With PET-OMat-S+D3(BJ) (machine-learned potential), we obtain for GaNbO4 (Cmmm) (+1% biaxial strain in the (001) plane) an energy relative to the unstrained cell of 2.402 meV/atom and a mean in-plane stress, positive in tension of 3.337 GPa.